According to r²SCAN, ScBe<sub>4</sub>C<sub>2</sub>N (R-3m) has a formation enthalpy of -0.55 eV atom⁻¹.
At the G0W0 from r2SCAN, before the exciton level, MgZr2O5 (Cmcm) shows a calculated fundamental gap from G0W0 without electron–hole interaction of 6.88 eV.
According to r²SCAN, HfMnCo<sub>2</sub>B<sub>2</sub> (P6/mmm) has a maximum atomic magnetic moment μ<sub>max</sub> of 1.89 μ_B, a spontaneous magnetization of 0.40 T, an absolute value of the spin polarization at E<sub>F</sub> of 8 % and a magnetic energy difference ΔE = E<sub>other</sub> − E<sub>FM</sub> (lowest-energy other order) of 23 meV per magnetic atom.
According to r2SCAN+U, Cu<sub>2</sub>MoO<sub>5</sub> (C2/m) has a B<sub>0</sub> of 64 GPa.
At the r2SCAN+rVV10 level, rock-salt MnS shows a magnetic moment per atom of 0.00 μB/atom.
At the r²SCAN level, the (111) facet of Fe<sub>2</sub>Pd<sub>6</sub>B (Fm-3m) shows a surface formation energy of 1.52 J m⁻².
At the r²SCAN level, WFeSi (Pnma) (no spin) shows a mean atomic volume of 12.4 Å³ per atom.
In the lab, MnO (Fm-3m) shows a density of 5.37 g/cm³ (296 K). According to r2SCAN+U, MnO (I-4m2) has a density of 4.46 g/cm^3 and an energy relative to competing phases of -56 meV atom⁻¹.